Calculated properties

Q: What does r²SCAN give for Nb3Mo (space group P4/mmm)?
A: The resistivity times mean free path along worst axis is 4.95 ×10⁻¹⁶ Ω m².